First-principles data

When the band of the symmetric C-H stretch of CH2 bonded to C and Zn (one mode per cell) at the reacting site after the step O-SiMe3* + ZnEt2 → O-ZnEt* + SiMe3Et (earlier: SiMe3(NMe2) binds at O-H and loses NMe2 as HNMe2) on α-cristobalite SiO2(101) with 4.9 single silanols per nm² (1.6 nm² cell) is calculated with r2SCAN+rVV10 (remark: such values missed their lab check in r2SCAN+rVV10; the product may have lower forms), the harmonic wavenumber is 2984 cm-1, the anharmonic wavenumber (Morse estimate) is 2851 cm-1 and the harmonic wavenumber with D in place of H is 2173 cm-1.
When the band of the O-H stretch of OH bonded to Ga (one mode per cell) at the reacting site before the step O-H* + TiCl4 → O-TiCl3* + HCl on InGaZnO₄ (amorphous, surface OH: 6.9 nm⁻²) (cell area 1.2 nm²) is calculated with DFT (PBEsol) (remark: such values missed their lab check in r2SCAN+rVV10; one small patch, and a learned potential made the glass), the harmonic wavenumber is 3717 cm-1.
When the band of the antisymmetric deformation of CH3 bonded to Si (2 modes per cell) at the reacting site after the step SiH3CH3(g) → SiH3* + CH3* (at two bonded surface atoms (bare Si and bare Si)) on otherwise hydrogen-covered silicon (110) face (cell area 1.3 nm²) is calculated with DFT (PBEsol) (remark: the product may have lower forms), the harmonic wavenumber (intensity-weighted mean) is 1364 cm-1.
We ran DFT (PBEsol) on the band of the umbrella of CH3 bonded to Si (3 modes per cell) at the reacting site before the step SiMe3* → SiMe2* + Me* (earlier: SiMe3(NMe2) dissociates at its bond to NMe2) on uncovered (111) face of iridium (cell area 1.0 nm²) (remark: such values missed their lab check in r2SCAN+rVV10) and found that its harmonic wavenumber (intensity-weighted mean) is 1187 cm-1.
We ran r2SCAN+rVV10 on the band of the rock of CH3 bonded to C (mixed with the twist of CH2 bonded to C and Zn; the 5th highest in wavenumber of 5 such; one mode per cell) at the reacting site after the step ZnEt2 → ZnEt* + Et* on bare Mo(110) (1.1 nm² cell) (remark: such values missed their lab check in r2SCAN+rVV10; the product may have lower forms) and found that its harmonic wavenumber is 898 cm-1 and its harmonic wavenumber with D in place of H is 646 cm-1.
When the (La_Hf–C_O) defect complex in HfO₂ [Pca2₁] (charge +1, at a 4-fold site of O, C1 symmetry, local vibrational mode: the only one) is calculated with RPBE at r2SCAN's lattice (remark: its lab check passed, but had no case like this), the harmonic wavenumber is 853 cm-1.
We ran r2SCAN+rVV10 on the band of the bend of NH bonded to two Si (the lower in wavenumber of 2 such; 3 modes per cell) at the reacting site before the step N-H* + HfI4 → N-HfI3* + HI on β-Si3N4(0001) with 6.0 NH2 and 6.0 NH per nm² (1.5 nm² cell) (remark: such values missed their lab check in r2SCAN+rVV10) and found that its harmonic wavenumber (intensity-weighted mean) is 779 cm-1.
We ran r2SCAN+rVV10 on the band of the rock of CH3 bonded to Al (the lower in wavenumber of 2 such; one mode per cell) at the reacting site after the step AlMe3 → AlMe2* + Me* on uncovered (0001) face of ruthenium (cell area 1.0 nm²) (remark: such values missed their lab check in r2SCAN+rVV10; the product may have lower forms) and found that its harmonic wavenumber is 626 cm-1 and its harmonic wavenumber with D in place of H is 481 cm-1.